Calculated properties

- 4H-SiC in P63mc, W on Si's site, 4H polytype, charge -1, spin 3/2, on the hexagonal site of Si, about C3v symmetry, nucleus: W with 4 C at 2.03 to 2.09 Å, part of the defect and with the most spin: DD-PBE0 on HSE06 geometries net unpaired spin inside the atomic Voronoi polyhedron 1.587 electrons
- beta-trisilicon tetranitride in P6$_{3}$/m, no. 176, substitutional C on the N site complexed with H in an interstitial position, charge -1, spin 1/2, on the N site with 3 Si at a mean 1.74 Å, about Cs symmetry, nucleus: Si with 4 N at 1.73 to 1.84 Å, with the most spin, mean of 2 alike: r2SCAN on HSE06 geometries (remark: this charge is never the stable one) net unpaired spin inside the atomic Voronoi polyhedron 0.219 electrons